Formula	Symmetry	Functional	Remark	Result
K2Zr(C2O4)3·2H2O	C2/c	r2SCAN+rVV10	-	average K Bader charge 0.89 e; average Zr Bader charge 2.73 e; average H Bader charge 0.62 e; average C Bader charge 1.75 e; average O Bader charge -1.25 e
In3AuAg2Ca3	P-62m	DFT-r2SCAN	-	absorption cross section per particle volume (C_abs/V) for a small sphere immersed in water, 400 to 700 nm 25 μm²/μm³; absorption cross section per particle volume (C_abs/V) for a small sphere immersed in water, 700 to 1350 nm 5.0 μm²/μm³
Fe7(AsO4)6	P-1	r2SCAN+U shifted to the HSE06 gap	-	computed absorption edge offset above Eg 0.99 eV; direct optical absorption onset E_onset at 10 μm⁻¹ 3.59 eV; direct absorption coefficient at 589 nm 0.00 per μm; ideal solar cell efficiency for a 0.5 μm thick absorber with direct absorption only 10.9 %
Mg8RuSn2	Immm	DFT-r2SCAN	-	average Mg Bader charge 1.43 e; average Ru Bader charge -5.78 e; average Sn Bader charge -2.85 e
MgBaO2	P3121	DFT-r2SCAN	-	m* of holes parallel to the (001) plane 11 mₑ; c-axis hole effective mass 6.6 mₑ
Ba2SrAg6	P6/mmm	DFT-r2SCAN	-	volume 28.8 Å³/atom
ErTl2F5	Immm	r2SCAN shifted to the HSE06 gap	4f levels left out	direct optical absorption onset E_onset at 1 μm⁻¹ 5.30 eV; computed absorption edge offset above Eg 0.42 eV; direct optical absorption onset E_onset at 10 μm⁻¹ 5.55 eV; direct absorption coefficient at 589 nm 0.00 per μm; ideal solar cell efficiency for a 0.5 μm thick absorber with direct absorption only 0.0 %
C14H20N2S2	P-1	DFT-HSE06	-	computed E_gap 4.07 eV
Ni9Pt2Cu	P4/mmm	DFT-r2SCAN	-	incompressibility 216 GPa
GaCuAu2	Amm2	DFT-r2SCAN	-	Au 5d orbital occupancy per atom 9.7; centre of gravity of the occupied Au 5d states with respect to the Fermi energy -5.12 eV; Cu 3d orbital occupancy per atom 9.8; centre of gravity of the occupied Cu 3d states with respect to the Fermi energy -2.73 eV; Ga 4s orbital occupancy per atom 1.3; centre of gravity of the occupied Ga 4s states with respect to the Fermi energy -7.02 eV
Cr3Ca3N5	P-1	DFT-r2SCAN	-	average Ca Bader charge 1.43 e; average Cr Bader charge 1.35 e; average N Bader charge -1.67 e
ordered W0.25Mo0.75B	Imm2	DFT-r2SCAN	-	W-5d N(EF) per eV per W atom 0.42; Mo-4d N(EF) per eV per Mo atom 0.55; B-2p N(EF) per eV per B atom 0.079
Au4PtMg2	I4/mmm	DFT-r2SCAN	-	nearest-neighbour spacing d(Au–Au) 2.79 angstrom; nearest-neighbour Mg–Pt distance 2.79 angstrom
CsLaIn2Cl6	R3	r2SCAN+rVV10	-	me* (DOS) 17 mₑ; Nc at 300 K 1.7e+21 cm^-3; energy separation to the next conduction band 0.04 eV; mh* 5.4 mₑ; mdh* 7.8 mₑ; valence-band effective DOS at 300 K 5.4e+20 cm^-3
AgYSrSe3	C2/m	r2SCAN+rVV10	-	me* (DOS) 0.46 mₑ; Nc at 300 K 7.9e+18 cm^-3; energy separation to the next conduction band 0.62 eV; mh* 0.54 mₑ; mdh* 0.95 mₑ; valence-band effective DOS at 300 K 2.3e+19 cm^-3
Ca4GeBr4	C2/m	r2SCAN+rVV10 shifted to the HSE06 gap	-	refractive index extrapolated to infinite wavelength 2.34; ion-clamped dielectric constant 5.49; index of refraction n for 589 nm light 2.78; long-wavelength Δn 0.172; Δn at 589 nm 0.101; direct optical absorption onset E_onset at 1 μm⁻¹ 1.11 eV